Calculated properties

compound  system  functional  remark  result
reaction Ru(CH3)Cp(CO)2* → RuCp(CO)2* + CH3* on Ru(0001) precovered with 10.1 O per nm²  1.59 nm² of surface per periodic cell  harmonic transition-state theory on RPBE//rev-vdW-DF2  may be too fast, as any rise to the separated fragments isn't counted; the reactant is unbound in this method, so this means little  log10 of the forward rate constant in s⁻¹ (200 °C) 13.0; log10 of the forward rate constant in s⁻¹ (300 °C) 13.1; log10 of the forward rate constant in s⁻¹ (400 °C) 13.1
the reaction Hf(NH)F2* → HfF2* + NH* on Hf/N-terminated HfN(100)  -  harmonic transition-state theory on rev-vdW-DF2  this method missed its lab check on barriers  log10 of the forward rate constant in s⁻¹ (200 °C) -8.8; log10 of the forward rate constant in s⁻¹ (300 °C) -5.0; log10 of the forward rate constant in s⁻¹ (400 °C) -2.4; log10 of the backward rate constant in s⁻¹ (300 °C, per site at unit coverages) 7.7
bond scission step MoNBr3* → MoBr3* + N* on the Mo/N-terminated (001) facet of β-Mo2N  -  harmonic transition-state theory on rev-vdW-DF2  this method missed its lab check on barriers; the barrier may be far too high, as the path may not begin at the reactant's lowest pose; a reactant or product has no intact minimum; further bonds break past the saddle  log10 of the forward rate constant in s⁻¹ (200 °C) -0.5; log10 of the forward rate constant in s⁻¹ (300 °C) 1.8; log10 of the forward rate constant in s⁻¹ (400 °C) 3.4
reaction RuCl4* → RuCl3* + Cl* on Al-terminated RuAl(100) precovered with 6.5 CH3 per nm²  1.07 nm² of surface per periodic cell  harmonic transition-state theory on optB88-vdW//rev-vdW-DF2  the same calculation in rev-vdW-DF2 missed its lab check on clean surfaces' barriers; the layer rearranges into a higher form than its reference, and a lower one may exist; may be too fast, as any rise to the separated fragments isn't counted  log10 of the forward rate constant in s⁻¹ (200 °C) 10.0; log10 of the forward rate constant in s⁻¹ (300 °C) 10.5; log10 of the forward rate constant in s⁻¹ (400 °C) 10.9; log10 of the reaction probability per collision from the gas (300 °C, if the layer doesn't block it) 0.0
CHCCHCHCHC(ads) → CHCHCHC(ads) + CHC(ads) on NiSi(010) (Ni–Si termination, axis order b < a < c)  -  harmonic transition-state theory on RPBE//rev-vdW-DF2  the surface itself rearranges; a much lower path may exist  log10 of the forward rate constant in s⁻¹ (200 °C) -6.1; log10 of the forward rate constant in s⁻¹ (300 °C) -2.7; log10 of the forward rate constant in s⁻¹ (400 °C) -0.3; log10 of the backward rate constant in s⁻¹ (300 °C, per site at unit coverages) 2.0
CHCHCHC* → CHCHC* + CH* on the Mo/Si-terminated tetragonal MoSi2(110) surface  -  harmonic transition-state theory on RPBE//rev-vdW-DF2  -  log10 of the forward rate constant in s⁻¹ (200 °C) -1.1; log10 of the forward rate constant in s⁻¹ (300 °C) 1.5; log10 of the forward rate constant in s⁻¹ (400 °C) 3.3; log10 of the backward rate constant in s⁻¹ (300 °C, per site at unit coverages) -5.6
loss of one H atom from adsorbed HCOOH to the Ir(111) surface, leaving HCOO* and H*, at a CO precoverage of 7.8 per nm²  1.03 nm² of surface per periodic cell  harmonic transition-state theory on r2SCAN+rVV10//rev-vdW-DF2  the same calculation in rev-vdW-DF2 missed its lab check on clean surfaces' barriers; the layer rearranges into a higher form than its reference, and a lower one may exist  log10 of the forward rate constant in s⁻¹ (200 °C) 9.2; log10 of the forward rate constant in s⁻¹ (300 °C) 9.9; log10 of the forward rate constant in s⁻¹ (400 °C) 10.3; log10 of the backward rate constant in s⁻¹ (300 °C, per site at unit coverages) 4.1
bond cleavage in Ti(CH3)Cl3* giving Ti(CH2)Cl3* + H* on Si-terminated C54-TiSi2(111) after preadsorption of 5.9 I atoms nm⁻²  1.36 nm² of surface per periodic cell  harmonic transition-state theory on RPBE//rev-vdW-DF2  an adsorbed state may be short-lived; the layer has a lower arrangement that the search missed; the surface itself rearranges; may be too fast, as any rise to the separated fragments isn't counted; the reactant is unbound in this method, so this means little  log10 of the forward rate constant in s⁻¹ (200 °C) -15.2; log10 of the forward rate constant in s⁻¹ (300 °C) -10.5; log10 of the forward rate constant in s⁻¹ (400 °C) -7.2
reaction Al(EtCp)Cl* → AlCl* + (EtCp)* on Al/Ir-terminated IrAl(110)  -  harmonic transition-state theory on rev-vdW-DF2  this method missed its lab check on barriers; an adsorbate's ring lies on the surface, and has nearly left its metal  log10 of the forward rate constant in s⁻¹ (200 °C) 10.2; log10 of the forward rate constant in s⁻¹ (300 °C) 10.7; log10 of the forward rate constant in s⁻¹ (400 °C) 11.1
dissociation of adsorbed Si2H6 into adsorbed SiH3SiH2 and H on Cl-precovered Mo(321) (7.2 Cl atoms per nm²)  1.11 nm² of surface per periodic cell  harmonic transition-state theory on rev-vdW-DF2  this method missed its lab check on clean surfaces' barriers; the layer rearranges into a higher form than its reference, and a lower one may exist; an adsorbed state may be short-lived; it may split as it lands  log10 of the forward rate constant in s⁻¹ (200 °C) 11.9; log10 of the forward rate constant in s⁻¹ (300 °C) 12.1; log10 of the forward rate constant in s⁻¹ (400 °C) 12.3
splitting of surface-bound Al(CH3)2Cl into surface-bound Al(CH3)2 and Cl on the Al/Sc-terminated (111) face of Al3Sc already carrying 16.4 adsorbed aluminum atoms per square nanometer  1.16 nm² of surface per periodic cell  harmonic transition-state theory on RPBE//rev-vdW-DF2  the surface itself rearranges; an adsorbed state may be short-lived; may be too fast, as any rise to the separated fragments isn't counted  log10 of the forward rate constant in s⁻¹ (200 °C) 7.3; log10 of the forward rate constant in s⁻¹ (300 °C) 8.3; log10 of the forward rate constant in s⁻¹ (400 °C) 9.0
the reaction Al(CH3)2(Cp)* → Al(CH3)2* + (Cp)* on Al-terminated D023-ZrAl3(110)  -  harmonic transition-state theory on rev-vdW-DF2  this method missed its lab check on barriers; the barrier may be far too high, as the path may not begin at the reactant's lowest pose  log10 of the forward rate constant in s⁻¹ (200 °C) 8.5; log10 of the forward rate constant in s⁻¹ (300 °C) 9.3; log10 of the forward rate constant in s⁻¹ (400 °C) 9.8; log10 of the backward rate constant in s⁻¹ (300 °C, per site at unit coverages) 6.3; log10 of the reaction probability per collision from the gas (300 °C) 0.0
*AlH2(CH3) → *AlH(CH3) + *H on Ni2Al3(10-11) (Al-terminated)  -  harmonic transition-state theory on r2SCAN+rVV10//rev-vdW-DF2  the same calculation in rev-vdW-DF2 missed its lab check on barriers  log10 of the forward rate constant in s⁻¹ (200 °C) 9.6; log10 of the forward rate constant in s⁻¹ (300 °C) 10.3; log10 of the forward rate constant in s⁻¹ (400 °C) 10.7; log10 of the backward rate constant in s⁻¹ (300 °C, per site at unit coverages) 10.2; log10 of the reaction probability per collision from the gas (300 °C) 0.0
the reaction CHCCHCHCHCC* + O* → CCCHCHCHCC* + OH* on Rh(100)  -  harmonic transition-state theory on optB88-vdW//rev-vdW-DF2  the same calculation in rev-vdW-DF2 missed its lab check on barriers  log10 of the forward rate constant in s⁻¹ (200 °C, per site at unit coverages) -0.4; log10 of the forward rate constant in s⁻¹ (300 °C, per site at unit coverages) 1.9; log10 of the forward rate constant in s⁻¹ (400 °C, per site at unit coverages) 3.5; log10 of the backward rate constant in s⁻¹ (300 °C, per site at unit coverages) 4.3
ring-opening of surface-bound cyclo[CCHCHCHCH] into CHCHCHCCH* on the cobalt/silicon-terminated (110) facet of CoSi2  -  harmonic transition-state theory on rev-vdW-DF2  this method missed its lab check on barriers; the saddle is mainly another motion than the bond's breaking  log10 of the forward rate constant in s⁻¹ (200 °C) 1.6; log10 of the forward rate constant in s⁻¹ (300 °C) 3.6; log10 of the forward rate constant in s⁻¹ (400 °C) 5.0; log10 of the backward rate constant in s⁻¹ (300 °C) -0.1
bond scission in Si3H8* to give SiH3SiH2* and SiH3* on Si-terminated NiSi2(111) with a pre-existing Cl adlayer of 8.7 atoms per nm²  1.15 nm² of surface per periodic cell  harmonic transition-state theory on RPBE//rev-vdW-DF2  the surface itself rearranges; no saddle, and the path may rise further; the reactant is unbound in this method, so this means little  log10 of the forward rate constant in s⁻¹ (200 °C) -23.1; log10 of the forward rate constant in s⁻¹ (300 °C) -17.1; log10 of the forward rate constant in s⁻¹ (400 °C) -12.8